Simulation summary

Formula  Theory  Remark  Result  experiment
film of MgF₂(100) [P4₂/mnm] on CdTe(100) [F4̄3m], fit 2  r2SCAN+rVV10  -  work of separation W_sep 0.347 J m⁻²; shortest film–substrate distance 2.50 Å; interface dipole potential 0.252 eV  -
Pm-3m Pd3Sn(100) on P63/mmc Tl(0001), fit 3  r2SCAN+rVV10  -  work of separation W_sep 2.46 J m⁻²; shortest film–substrate distance 2.69 Å; CPD 1.27 eV  -
Immm V3B4(001) on F-43m CdS(100)  r2SCAN+rVV10  -  shortest film–substrate distance 2.14 Å; interface dipole potential -1.92 eV  -
2D heterostructure YOI/HfSe₃  r2SCAN+rVV10  -  interface binding energy 13.2 meV/Å²; interlayer distance d 3.72 Å; interface dipole energy -0.0347 eV  -
P42/nmc Zn3P2(101) on F-43m InP(111)B, fit 3  r2SCAN+rVV10  -  work of separation W_sep 1.39 J m⁻²; shortest film–substrate distance 2.28 Å; interface dipole potential -0.246 eV  -
Fm-3m PbSe(100) on Fm-3m BaS(100)  r2SCAN+rVV10 with HSE06 band edges  -  VBO (PbSe relative to BaS) 1.57 eV; CBO (PbSe relative to BaS) -1.18 eV  -
a-Hf₂Pr₂O₇ in contact with GaN  r2SCAN with hybrid band edges  a learned potential made the glass; this method failed a lab check: barrier for electrons; 4f levels left out  electron barrier height 1.60 eV  -
NaInSe₂(101̄4) [R3̄m]/Cs₂HgO₂(110) [I4/mmm] heterointerface  r2SCAN+rVV10 with HSE06 band edges  -  VBO (NaInSe₂ relative to Cs₂HgO₂) 0.726 eV; CBO (NaInSe₂ relative to Cs₂HgO₂) -0.900 eV  -
film of As₂Te₃(100) [C2/m] on KO(111) [Cmce]  r2SCAN+rVV10  -  work of separation W_sep 0.275 J m⁻²; shortest film–substrate distance 3.10 Å; interface dipole potential 2.00 eV  -
film of GaN(101̄0) [P6₃mc] on SrO(100) [Fm3̄m]  r2SCAN+rVV10  -  work of separation W_sep 1.10 J m⁻²; shortest film–substrate distance 1.96 Å; interface dipole potential 2.99 eV  -
film of WC(101̄0) [P6̄m2] on V₂Se₉(110) [C2/c]  r2SCAN+rVV10  this method failed a lab check: work of separation  work of separation W_sep 1.31 J m⁻²  -
film of SnO₂(100) [P4₂/mnm] on NaMgAs(001) [P4/nmm]  r2SCAN+rVV10  -  work of separation W_sep 0.613 J m⁻²; shortest film–substrate distance 2.28 Å; interface dipole potential 2.64 eV  -
Pm-3m CsBr(100) on Pnma Sb2Se3(100)  r2SCAN+rVV10 with HSE06 band edges  -  VBO (CsBr relative to Sb₂Se₃) 0.844 eV; CBO (CsBr relative to Sb₂Se₃) 5.07 eV  -
film of LuNiSb(110) [F4̄3m] on Si(110) [Fd3̄m]  r2SCAN+rVV10  -  work of separation W_sep 2.21 J m⁻²; shortest film–substrate distance 2.27 Å; interface dipole potential -1.19 eV  -
monolayer WS2 on HfTe2  r2SCAN+rVV10  -  ideal work of separation (unrelaxed) 0.261 J m⁻²; monolayer–substrate separation 3.53 Å; WF of the contact 4.89 eV; shift of the vacuum level caused by the 2D overlayer -0.00633 eV  -
film of SrNiF₆(101̄0) [R3̄m] on SnO₂(110) [P4₂/mnm]  r2SCAN+rVV10  -  work of separation W_sep 0.666 J m⁻²; shortest film–substrate distance 2.12 Å; interface dipole potential -0.415 eV  -
Ti3Fe on amorphous ZrO2  r2SCAN with HSE06 band edges  a learned potential made the glass; doubtful  hole injection barrier 4.18 eV  -
Re(0001) on a rock salt-structured VN(001) substrate  r2SCAN+rVV10  -  work of separation W_sep 2.75 J m⁻²; work of adhesion (capped at twice the metal surface energy) 2.75 J m⁻²; contact angle 98.2 degrees; equilibrium interfacial distance d_0 2.03 Å  -
Fm-3m Ni(100) on P6/mmm LaZn5(11-21)  r2SCAN+rVV10  -  work of separation W_sep 3.56 J m⁻²; shortest film–substrate distance 2.32 Å; CPD 1.21 eV  -
Ti₃La electrode on a-ZrO₂  r2SCAN  a learned potential made the glass; this method failed a lab check: effective work function on HfO₂  effective work function 3.59 eV  -
film of FeGe on Ga₂AsSb(001)  r2SCAN with HSE06 band edges  this method failed a lab check: a barrier's change between two contacts on one III–V crystal; this method failed a lab check: a barrier's change between two nitrides or other such compounds on Si or Ge  electron injection barrier 0.213 eV; hole injection barrier 0.199 eV  -
CuAlS₂(110) [I4̄2d]/Si(110) [Fd3̄m] heterointerface, fit 2  r2SCAN+rVV10 with HSE06 band edges  -  VBO (CuAlS₂ relative to Si) -1.24 eV; CBO (CuAlS₂ relative to Si) 0.783 eV  -
film of Ti₈C₅(011̄2) [R3̄m] on InGaAs₂(100) [P4̄m2] [zincblende (110)]  r2SCAN+rVV10  -  shortest film–substrate distance 2.16 Å; interface dipole potential -0.612 eV  -
Si₁₋ₓGeₓ (x = 0.25)/Si on a (110) Si₀.₇₅Ge₀.₂₅ substrate  HSE06 + spin-orbit coupling  -  CBO (Si relative to Si₀.₇₅Ge₀.₂₅) -0.135 eV; VBO (Si₀.₇₅Ge₀.₂₅ relative to Si) 0.152 eV; calculated band gap of Si₀.₇₅Ge₀.₂₅ 1.04 eV; calculated band gap of Si 1.05 eV  the interface of Si with Si0.75Ge0.25: conduction band offset 20 meV (Si0.75Ge0.25's edge is the higher, film, SiGe compressively strained on unstrained Si, type II, heavily doped, uncertainty at least 60 meV, X-ray photoelectron spectroscopy), valence band offset 180 meV (Si0.75Ge0.25's edge is the higher, film, strained, on unstrained Si (y = 0), error 60 meV, in situ x-ray photoemission)
film of LaAlO₃(110) [Pm3̄m] on GeTe(112̄0) [R3m]  r2SCAN+rVV10  -  work of separation W_sep 0.529 J m⁻²; shortest film–substrate distance 1.92 Å; interface dipole potential -0.805 eV  -
film of Cd on In₂AsP(110)  r2SCAN with HSE06 band edges  this method failed a lab check: a barrier's change between two contacts on one III–V crystal; this method failed a lab check: a barrier's change between two nitrides or other such compounds on Si or Ge  electron injection barrier 0.103 eV; hole injection barrier 0.648 eV  -
HfO₂(110) [Pca2₁]/C(110) [Fd3̄m] heterointerface, fit 2  r2SCAN+rVV10 with HSE06 band edges  -  VBO (HfO₂ relative to C) -2.28 eV; CBO (HfO₂ relative to C) -1.54 eV  C on HfO2: Schottky barrier for electrons 2.05 eV (graphene contact); the interface of C with HfO2: valence band offset 2.6 eV (C's edge is the higher, 120 C ALD film on H-terminated diamond)
C2/m NbAs2(001) on P63mc ZnO(10-10)  r2SCAN+rVV10  -  shortest film–substrate distance 2.04 Å; interface dipole potential -0.484 eV  -
P-3m1 SrMg2Sb2(0001) on F-43m InSb(111)A  r2SCAN+rVV10  -  work of separation W_sep 0.866 J m⁻²; shortest film–substrate distance 2.88 Å; interface dipole potential -0.379 eV  -
Pnma Rb2ZnCl4(010) on Pm-3m Sr3BiN(110)  r2SCAN+rVV10  -  work of separation W_sep 0.399 J m⁻²; shortest film–substrate distance 2.99 Å; interface dipole potential 0.757 eV  -
AlInP₂(001) [P4̄m2] [zincblende (100)]/BiCuS₂(001) [Pnma] heterointerface  r2SCAN+rVV10 with HSE06 band edges  -  VBO (AlInP₂ relative to BiCuS₂) 0.748 eV; CBO (AlInP₂ relative to BiCuS₂) 1.73 eV  -
AlP/GaP on AlP(001)  HSE06 + spin-orbit coupling  -  CBO (GaP relative to AlP) 0.533 eV; VBO (AlP relative to GaP) -0.634 eV; calculated band gap of AlP 2.25 eV; calculated band gap of GaP 2.15 eV  the interface of AlP with GaP (zincblende): valence band offset 0.55 eV (GaP's edge is the higher)